compound; case; method; remark; result
AlN(0001), with three F for every four top Al atoms; "surface Al atom (bonded to 3 N, and to C of the adsorbate; 1.8 Å below the adsorbate-free surface's top heavy atom) beside reacted ZnEt2 (split into C2H5Zn (on F) and C2H5 (on Al)), coverage 1.00 per nm²"; PBEsol ΔSCF on r²SCAN+rVV10 geometries; "its lab check passed, but had no case like this; the slab has an unscreened polarization field; the slab's own field lowers the top's lines by roughly 0.55 eV against the substrate's; other products may be lower"; core-level Al 2p3/2 binding-energy shift (relative to the substrate's own line) 0.42 eV
Ag(111) surface under 1.5% biaxial tension; -; r²SCAN+rVV10; -; d-band centre of top-layer Ag relative to the Fermi level -4.40 eV
β-gallia; nearest-neighbor Fe_Ga–Li_Ga pair, charge +1, spin 3, on the Ga site with 4 O at a mean 1.84 Å and the Ga site with 6 O at a mean 2.00 Å, about C1 symmetry, nucleus: Ga with 4 O at 1.82 to 1.90 Å, 5.42 Å from the atom with the most spin; DD-PBE0 on HSE06 geometries; the sign means little, as η is near 1; quadrupole coupling eQVzz/h of ⁶⁹Ga 24.7 MHz
hydroxylated α-cristobalite SiO2(101) (single silanols, 4.9 OH/nm²); "reaction Zn-O-H* + ZnEt2 → Zn-O-ZnEt* + C2H6 (next cycle's ligand exchange; following O-H* + ZnMe2 → O-ZnMe* + CH4 and then O-ZnMe* + H2O → O-Zn(OH)* + CH4; the grafted Zn is bonded to one O and one OH of the surface), lateral cell size 1.63 nm²"; r²SCAN+rVV10; "not checked against measurements; the reference surface relaxed to a lower form"; "adsorption energy before reaction (negative if bound) -0.76 eV; reaction energy (from the separated reactants to the separated products) -1.14 eV; reaction energy (from the separated reactants to the adsorbed products, before desorption) -1.22 eV; desorption energy of the gaseous product 0.09 eV"
gas-phase protolysis Ti(N(CH3)2)3Cp + HCOOH → Ti(N(CH3)2)2(HCOO)Cp + HN(CH3)2; -; PW6B95-D3(BJ)//ωB97X-D3(BJ); the same calculation in ωB97M-V missed its lab check on transition metals' reaction enthalpies; reaction enthalpy at 298 K -78.8 kJ/mol
non-crystalline In–Ga–Zn oxide with [In]:[Ga]:[Zn] = 4:1:1; "O atom (bonded to 3 In and 1 Zn; 2.79 Å from the defect) at interstitial H (charge -1; as a hydroxyl; nearest metals In at 2.6 Å, In at 2.7 Å, In at 2.7 Å, In at 2.7 Å and In at 2.7 Å)"; HSE06 on r²SCAN geometries; "such values missed their lab check; a learned potential made the glass; the structure isn't a minimum in HSE06; it may ionize in a larger cell; metals trap two of the electrons, and in HSE06 such forms are almost never as stable as charge +1"; quadrupole coupling C_Q of ¹⁷O 1.87 MHz
non-crystalline In–Ga–Zn oxide with [In]:[Ga]:[Zn] = 2:1:2; "O vacancy with one H 3.8 Å away (charge 0; as H on metal; the missing O was bonded to 2 In and 1 Zn; the metals nearest to the vacant site are Zn at 1.6 Å, Ga at 1.8 Å, Zn at 2.2 Å, Zn at 3.1 Å and In at 3.1 Å)"; DFT (r2SCAN); "not checked against measurements; a learned potential made the glass; this form is never the stable one in HSE06"; "standard deviation of the whole ESR pattern from In, Ga and H hyperfine splittings 59.0 mT; standard deviation of the whole ESR pattern from In, Ga and H hyperfine splittings (without the nucleus that adds most) 6.4 mT; participation ratio of the spin (as a share of a cell of about 160 atoms) 0.050"
hydroxyl-terminated bixbyite Y2O3(111) (3.1 bridging OH nm⁻²) with an additional 2.1 HCl nm⁻² adsorbed; A = 1.94 nm² per surface cell; r²SCAN+rVV10; a rebuilt layer, which a real surface needn't reach; "mean Bader charge (added Cl bonded to 3 Y) -0.82 e; mean Cl-Y bond length (added Cl bonded to 3 Y) 2.918 Å"
m-hafnium dioxide; nearest-neighbor Zr_Hf–O_i pair, charge +1, spin 1/2, about C1 symmetry, nucleus: Hf with 8 O at 2.04 to 2.78 Å, 2.78 Å from the atom with the most spin; hybrid DFT (HSE06); "this charge is never the stable one; the isotropic part lacks core polarization"; "isotropic ¹⁷⁷Hf hyperfine coupling a 4.61 MHz; axial ¹⁷⁷Hf hyperfine coupling b (A∥ = a + 2b) 1.77 MHz"
O vacancy near the interface of amorphous Al2O3 on bixbyite In2O3(001); 5.1 Å from interface 2 in a-Al2O3, coordinated by 3 Al; DFT (r2SCAN); "one site in one model; one charge is only metastable; a nearby site is lower; a lower state of another sort isn't counted; the defect moves or rebonds away from this site; a lower structure may be missing; the same calculation in HSE06 missed its lab check"; "transition level above valence band of bixbyite In2O3 (+2/+1) 3.72 eV; transition level above valence band of bixbyite In2O3 (+2/0) 3.35 eV"
hexagonal lanthanum(III) oxide; nearest-neighbor O_i–O_i pair, charge -1, spin 1/2, about C1 symmetry, nucleus: O with 1 O at 1.44 Å and 4 La at 2.47 to 3.11 Å, part of the defect, 5.64 Å from the atom with the most spin; PBEsol on HSE06 geometries; this charge is never the stable one; "isotropic ¹⁷O hyperfine coupling a 0.01 MHz; axial ¹⁷O hyperfine coupling b (A∥ = a + 2b) -0.53 MHz; quadrupole coupling eQVzz/h of ¹⁷O -16.9 MHz; net spin on the atom (in its Voronoi cell) 0.002 electrons"
gas-phase Nb(CH3)3Cl2 + NH2 abstraction product complex before separation into Nb(CH2)(CH3)2Cl2 and NH3; in the doublet electronic state; ωB97X-D3(BJ); -; "entropy at 298 K and 1 bar relative to the separated reactants -141.3 J/(mol K); Nb-N distance (additional bond between the two reactants) 2.36 Å; Nb-N Mayer bond order (additional bond between the two reactants) 0.40; total Hirshfeld charge on the first reactant's atoms -0.09 e; net spin population on the first reactant's atoms 0.99"
protonolysis channel of the gas-phase AlF3 + (CH3)3CNH2 reaction leading to Al((CH3)3CNH)F2 + HF; -; ωB97M-V//ωB97X-D3(BJ); -; "reaction enthalpy at 298 K 75.7 kJ/mol; Gibbs energy of reaction at 100 °C and 1 bar 83.1 kJ/mol; Gibbs energy of reaction at 200 °C and 1 bar 85.6 kJ/mol; Gibbs energy of reaction at 300 °C and 1 bar 88.0 kJ/mol; Gibbs energy of reaction at 400 °C and 1 bar 90.4 kJ/mol"
InGaZnO4 (R3m) with Ge on 4% of the In sites (4.9×10²⁰ cm⁻³); crystal with Ga and Zn in separate layers, periodic array of neutral dopants, at the undoped r2SCAN lattice, no spin-orbit coupling; DFT (r2SCAN); not checked against measurements; Fermi level above the conduction band edge 0.785 eV
gas-phase abstraction Ti(N(CH3)2)2Cl2 + SiCl3 → Ti(N(CH3)2)2Cl + SiCl4; -; transition-state theory with Eckart tunneling on ωB97M-V//ωB97X-D3(BJ); "not checked against measurements; overstated, as the saddle lies below the reactants"; "log10 of the rate constant in cm³ molecule⁻¹ s⁻¹ (100 °C, high-pressure limit) -15.5; log10 of the rate constant in cm³ molecule⁻¹ s⁻¹ (200 °C, high-pressure limit) -15.7; log10 of the rate constant in cm³ molecule⁻¹ s⁻¹ (300 °C, high-pressure limit) -15.8; log10 of the rate constant in cm³ molecule⁻¹ s⁻¹ (400 °C, high-pressure limit) -15.8"
reaction Ru(acac)2(CO)2(g) + 5 O2(g) → Ru(s) + 4 CO2(g) + 8 CO(g) + 7 H2(g); acac: acetylacetonate; rev-vdW-DF2; this method missed its lab check, putting depositions too far uphill; "electronic reaction energy -8.72 eV; reaction free energy with each gas at 1 bar (200 °C) -19.05 eV; reaction free energy with each gas at 1 bar (300 °C) -20.83 eV; reaction free energy with each gas at 1 bar (400 °C) -22.62 eV"